Crystal, Space group, Functional, E_f [eV per atom], measured
BaAl₄, "I4/mmm, tetragonal", r2SCAN, -0.29, formation enthalpy -28 kcal/mol (298 K)